First-principles data

r2SCAN gives an O atom (bonded to 1 In and 2 Zn; to 1 In and 3 Zn without the defect; 3.55 Å from the defect) at an O vacancy holding two H (charge +2; as one H on metal and a hydroxyl; the missing O was bonded to 2 In, 1 Ga and 1 Zn; nearest metals Ga at 1.7 Å, Zn at 2.2 Å, In at 2.3 Å, In at 2.3 Å and In at 3.7 Å) in amorphous InGaZnO4 (cooled at 270 K/ps) (remark: such values missed their lab check; a learned potential made the glass) a quadrupole coupling C_Q of ¹⁷O of 4.38 MHz and a field-gradient asymmetry η of 0.81.